Computed values

Formula & System & Functional & Remark & Bond length r(N–Ti) in the defect centre [angstrom] & Total spin moment m$_{spin}$ [Bohr magnetons] \\
\hline
c-indium sesquioxide & $\mathrm{N_{O}}$–$\mathrm{Ti_{In}}$, C1-symmetric defect with net charge 0 & DFT (r2SCAN) & the structure may be metastable in r2SCAN & 1.851 & 0 \\
magnesia & $\mathrm{N_{O}}$–$\mathrm{Ti_{Mg}}$, C_4v configuration, q = 0 & DFT (r2SCAN) & - & 1.890 & 1 \\